First-principles data

Crystal	Symmetry	Case	Functional	Remark	Effective mass of electrons [m0]	experimental value
Mn$_4$Si$_7$	P-4c2	-	AM05	doubtful	4.92	-
C$_3$H$_9$ClSn	P2$_1$/m	at 2 GPa	r2SCAN+D3(BJ)	doubtful	1.61	-
IrTe6Br3	R-3c	+1.5% uniaxial strain along [0001], other dimensions held	r2SCAN+rVV10	-	0.36	-
Cd$_2$O$_8$Zr$_3$	C2/m	-	DFT-PBEsol	-	0.47	-
CdLaPS	R-3m	-	rev-vdW-DF2	-	0.17	-
GeMgSe$_3$Zn	P3m1	-	DFT (r2SCAN)	doubtful: the gap is so narrow that the bands may be inverted	0.24	-
HgMgSe$_6$Te$_4$Zn$_8$	C2	-	DFT (r2SCAN)	-	0.12	-
Al$_4$Ga$_4$Se$_7$Te	P3m1	+1.5% biaxial strain in the (0001) plane	rev-vdW-DF2	-	0.12	-
C$_4$H$_5$N$_3$Se$_5$	P-1	-	r2SCAN+D3(BJ)	doubtful	1.73	-
GeH3Cl	Cmc21	-	HSE06+D3	-	0.57	-
Al$_4$As$_4$SZn	R3m	-	MVS	-	0.35	-
AsBrCl$_2$Zn$_3$	Pm	-	DFT-PBEsol	-	0.19	-
CdF$_6$Si	R-3	-	BEEF-vdW	-	0.63	-
rhombohedral BiFeO3	R3c	-	DFT (r2SCAN)	-	3.77	-
skippenite (Bi$_2$Se$_2$Te)	-	+4.5% biaxial strain in the (11-20) plane	vdW-DF-cx	-	0.15	-
SiGe	P3m1	-	M11-L	-	0.29	-
TeAsI	P3m1	-	PBEsol+D3(BJ)	doubtful	0.24	-
O$_7$Sr$_2$Ta$_2$	Cmc2$_1$	+2% biaxial strain in the (001) plane	DFT (r2SCAN)	-	0.80	-
BrNTi	R-3m	+1.5% biaxial strain in the (0001) plane, other dimensions held	TASK	doubtful: the differences between the cells may be largely numerical noise or rounding	1.27	-
HfO$_4$Zr	Pm	-	HSEsol	-	1.09	-
CGe	R3m	-	GFN1-xTB (tight binding)	-	0.35	-
C$_{14}$H$_{18}$Br$_2$N$_2$Pd	P-1	-	rVV10	doubtful	5.38	-
CsPbSb	P6$_3$mc	-	TPSS	-	0.22	-
C3NH5Br	-	sheet	hybrid DFT (HSE06)	doubtful: two programs disagree under PBEsol	7.09	-
Ag$_2$BeGeO$_4$	I-4	-	DFT (LDA)	-	0.29	-
C$_{24}$H$_{15}$NF$_6$O$_8$S$_8$	P-1	-	rVV10	-	3.59	-
Kr	Im-3m	-	rVV10	-	0.43	Kr (solid, Fm-3m): electron mass = 0.5 m_e (from Wannier series of methyl iodide impurity, impurity absorption spectra)
BaCa$_3$Ge$_4$O$_{12}$	Pm	-	DFT (r2SCAN)	-	0.41	-
Cu$_2$S$_4$SiZn	Pc	-4.5% biaxial strain in the (001) plane, other dimensions held	DFT-PBEsol	doubtful	0.38	-
Ca$_2$O$_4$Ti	I4/mmm	-	GLLB-SC	doubtful	0.74	-
NO$_2$YZr	I2$_1$2$_1$2$_1$	at 8 GPa	DFT (r2SCAN)	-	0.57	-
Pb3Cd2Se2Te3	Immm	-	DFT (r2SCAN)	-	0.20	-